First-principles data

At the DFT (r2SCAN) level, Ni6SnTe2 (space group I-4m2) shows a G of 34 GPa and an E of 93 GPa.
At the DFT (r2SCAN) level, orthorhombic Pt$_{2}$W (space group Immm) shows a G of 149 GPa and an E of 386 GPa.
At the r2SCAN+U level, monoclinic Mn$_{3}$Rb$_{2}$O$_{4}$ (space group C2/c) shows a G of 25 GPa and an E of 65 GPa.
At the r2SCAN+U level, rhombohedral NiTlP$_{3}$O$_{9}$ (space group R3) shows a G of 34 GPa and an E of 82 GPa.
At the DFT (r2SCAN) level, tetragonal KIO$_{4}$ (space group I4$_{1}$/a) shows a G of 14 GPa and an E of 36 GPa.
According to r2SCAN+rVV10, Hg2CdTe2S (space group Imm2) has a G of 14 GPa and an E of 38 GPa.
According to DFT (r2SCAN), monoclinic BeLiH$_{3}$ (space group C2) has a G of 19 GPa and an E of 45 GPa.
At the DFT (r2SCAN) level, tetragonal TiSc$_{4}$N$_{5}$ (space group I4/mmm) shows a G of 178 GPa and an E of 422 GPa.
At the DFT (r2SCAN) level, tetragonal Mn$_{5}$SiB$_{2}$ (space group I4/mcm) shows a G of 135 GPa and an E of 318 GPa.
At the DFT (r2SCAN) level, NbVSnC (space group P-3m1) shows a G of 79 GPa and an E of 202 GPa.
According to DFT (r2SCAN), rhombohedral Al$_{4}$Ta$_{2}$C$_{5}$ (space group R$\bar{3}$m) has a G of 153.2 GPa and an E of 374 GPa.
According to DFT (r2SCAN), tetragonal Ni$_{2}$CoSc$_{4}$ (space group I4/mmm) has a G of 48 GPa and an E of 122 GPa.
According to r2SCAN+rVV10, wurtzite CdS has a G of 16 GPa and an E of 44 GPa. Experiment gives it a shear modulus of 15 GPa (hexagonal, 293 K, polycrystal average from single-crystal data) and a Young's modulus of 41 GPa (polycrystal, 298 K).
At the r2SCAN+rVV10 level, orthorhombic CrRb$_{2}$F$_{5}$ (space group Pnma) shows a G of 25 GPa and an E of 63 GPa.
At the DFT (PBEsol) level, orthorhombic In$_{2}$Co (space group Fddd) shows a G of 35 GPa and an E of 94 GPa.
According to DFT (r2SCAN), orthorhombic BiLa$_{3}$O$_{7}$ (space group Cmcm) has a G of 65 GPa and an E of 167 GPa.